{"compound": "AgInAu₂Sn₂", "space_group": "R3m, rhombohedral", "method": "MACE-MPA-0 (machine-learned potential)", "C44 [GPa]": 10.31, "Poisson's ratio νH in the Hill approximation": 0.411, "polycrystalline longitudinal sound velocity [km s⁻¹]": 2.757, "vt (polycrystal) [km s⁻¹]": 1.072, "Debye temperature from elastic constants [K]": 125.0}
{"compound": "Fr2CuF5", "space_group": "P4/mmm", "method": "PBEsol", "remark": "doubtful", "C44 [GPa]": 14.74, "Poisson's ratio νH in the Hill approximation": 0.306, "polycrystalline longitudinal sound velocity [km s⁻¹]": 2.579, "vt (polycrystal) [km s⁻¹]": 1.364, "Debye temperature from elastic constants [K]": 162.2}
{"compound": "Sc₂MoGa₃", "space_group": "R3̄m, rhombohedral", "method": "PET-OMAD-S (machine-learned potential)", "C44 [GPa]": 68.43, "highest phonon frequency at q = 0 for the cell used in the calculation [cm-1]": 320.4, "Poisson's ratio νH in the Hill approximation": 0.271, "polycrystalline longitudinal sound velocity [km s⁻¹]": 5.328, "vt (polycrystal) [km s⁻¹]": 2.986, "Debye temperature from elastic constants [K]": 384.0}
{"compound": "RbRhS₂", "space_group": "R3̄m, rhombohedral", "method": "SevenNet-0 (machine-learned potential)", "C44 [GPa]": 24.67, "Poisson's ratio νH in the Hill approximation": 0.291, "polycrystalline longitudinal sound velocity [km s⁻¹]": 4.341, "vt (polycrystal) [km s⁻¹]": 2.355, "Debye temperature from elastic constants [K]": 279.1}